Simulation summary

At the PBEsol ΔSCF on r2SCAN+rVV10 geometries level, a C atom (in C16H41N4Ta; bonded to 3 H and C; one of 9 alike) of reacted Ta(NtBu)(NEt2)3 (turned into C16H41N4Ta (with H2 from the slab, on O)) on a-Al2O3 (7.2 OH/nm²) (adsorbed at an areal density of 0.45/nm²) (remark: not checked against measurements; one small patch, and a learned potential made the glass; the surface is metastable, as it has a lower form; other products may be lower) shows a core-level C 1s binding-energy shift (relative to C bonded to 3 H and C in gaseous Ta(NtBu)(NEt2)3, a mean over 9 such atoms) of -0.19 eV.